DFT results

formula & symmetry & system & method & result \\
\hline
rhombohedral LaGdO₂ & R3̄m, No. 166 & - & DFT-r2SCAN & site magnetic moment (max.) 6.86 Bohr magnetons; net magnetization 0.00 T; magnitude of the spin polarisation P at the Fermi energy 0.00 %; magnetic energy difference ΔE = E_other − E_FM (lowest-energy other order) -8 meV per magnetic atom \\
wurtzite-derived Mg₂SbN₃ & - & - & r²SCAN+rVV10 & volume per atom 13.4 Å^3/atom \\
orthorhombic NbRuP(112) surface & Pnma, No. 62 & - & DFT-r2SCAN & E_surf 2.16 J/m^2 \\
rhombohedral ErNb₂Fe₉ & R3̄m, No. 166 & - & DFT-r2SCAN & shear modulus 89 GPa; modulus of elasticity 225 GPa \\
LaNi4Rh & Cmmm & - & DFT-r2SCAN & net spin moment 0.37 μB per atom \\
orthorhombic CaPdBi & Pnma, No. 62 & - & DFT-r2SCAN & shear modulus 27 GPa; modulus of elasticity 70 GPa \\
orthorhombic CaPt₄Si₂ & Pnma, No. 62 & - & DFT-r2SCAN & formation energy from the elements -0.83 eV per atom \\
orthorhombic Li₂MgSiSe₄ & Pmn2₁, No. 31 & - & DFT-HSE06 & calculated band gap E_g 3.53 eV \\
orthorhombic Ca₂Ir₃Al₉ & Cmcm, No. 63 & - & DFT-r2SCAN & shear modulus 72 GPa; modulus of elasticity 180 GPa \\
rhombohedral Sr₃MoO₆ & R3̄, No. 148 & point defect Zr_Mo & r²SCAN, against HSE06's band edges & ionization energy of the deepest defect level, measured from the nearer band edge 1.80 eV \\
cubic Ba₂Sr₂Au₃ & I2₁3, No. 199 & - & r²SCAN+rVV10 & ρ_calc 7.42 g cm⁻³; energy above the convex hull of competing phases 25 meV atom⁻¹; cohesive energy (E_coh) 3.49 eV per atom; electronic DOS g(E_F) 0.66 per eV per atom \\
orthorhombic Hg₂MoO₃(SeO₃) & Pbcm, No. 57 & - & DFT-r2SCAN & net spin moment 0.00 μB per atom \\